* CuCoScF7 (P21/c): r²SCAN+U net magnetic moment μ 0.00 Bohr magnetons per atom
* Cu3Be2O5 (P42/mmc): r²SCAN+U ρ 5.26 g/cm³, formation energy with respect to competing phases 30 meV per atom
* UNb3 (P21/m): r²SCAN average volume per atom 18.7 Å³/atom
* MnZr3N5 (P21/m): r²SCAN ρ 5.49 g/cm³, formation energy with respect to competing phases 63 meV per atom, atomisation energy per atom 6.39 eV/atom
* V11Mn8Al5 (C2/m): r²SCAN bulk modulus K 104 GPa
* RbRaAs (F-43m): r²SCAN α_V/3 at room temperature (r2SCAN, full QHA) 20.5 ×10⁻⁶ K⁻¹, fraction of the positive contribution to thermal expansion canceled by modes with negative Grüneisen parameters at room temperature (r2SCAN) 1 %
* Pt4Ge (P-421c): r²SCAN E_form -0.15 eV/atom
* VCrNi2 (I-4m2): r²SCAN E_form -0.03 eV/atom
* MoMnIr6 (P-6m2), double counting: fixed, bands: r2scan, kelvin: 600: r²SCAN+DMFT at 600 K with a fixed double counting, paramagnetic energy gap from paramagnetic DMFT 0.0 eV, long-time μ_loc (DMFT) 1.98 μB, instantaneous on-site magnetic moment m_inst (DMFT) 2.76 μB
* Ga2GeSi2Te3 (R3m): rev-vdW-DF2 E_form -0.14 eV/atom
* Ni2InAlO5 (C2/m): r²SCAN+U ρ 6.03 g/cm³, formation energy with respect to competing phases 80 meV per atom
* Cu2TiO3(SeO3) (C2/m): r²SCAN+rVV10 net magnetic moment μ 0.00 Bohr magnetons per atom